Nb2YGe2 (space group I4/mmm) was studied in HSE12s, where its computed bandgap energy equals 0.0 eV. Ga2InSc2N5 (space group I4mm) was studied in HSEsol, where its computed bandgap energy equals 1.8 eV. Within HSE03, ZnTiIrGa (space group F-43m) is found to have a computed bandgap energy of 0.6 eV. Within HSE, CaMg3Rh4N4 (space group I-42m) is found to have a computed bandgap energy of 0.0 eV. Within HSE, Al4In2N3As3 (space group P3m1) is found to have a computed bandgap energy of 0.0 eV. chalcopyrite lithium indium telluride (space group I-42d) (+1.6% isotropic strain within the (110) plane) was studied in GGA-PBEsol, where its computed bandgap energy equals 1.4 eV. In experiments on unstrained LiInTe2 (chalcopyrite, I-42d), the band gap is 1.46 eV. Within optB86b-vdW, NbAlSn2O6 (space group Pmm2) (at the lattice parameters of Pb2AlNbO6) is found to have a computed bandgap energy of 1.4 eV. Within MN12-SX, beryllium (Be) (space group P63/mmc) (under +3.6% shear between [0001] and [11-20]) is found to have a computed bandgap energy of 0.0 eV. Experimentally, unstrained Be (P63/mmc) has a band gap of 0 eV (a metal, no gap). Cu4LiNa3S4 (space group C2/m) was studied in HSE12s, where its computed bandgap energy equals 1.8 eV. Within HSE, BWO (Bi2WO6) (space group Aea2) (uniaxially strained by -0.75% along [010]) is found to have a computed bandgap energy of 3.3 eV. Within r2SCAN+D3(BJ), AsSeBr (space group P21/m) is found to have a computed bandgap energy of 1.2 eV. ZrTaNb2N4 (space group P4mm) was studied in GGA-PBEsol, where its computed bandgap energy equals 0.0 eV.